{"formula": "tetragonal ordered CdSe0.125Te0.875", "sg": "No. 111", "xc": "Stillinger-Weber (force field)", "softest optical mode frequency at q = 0 (negative if unstable) [cm^-1]": 50.24}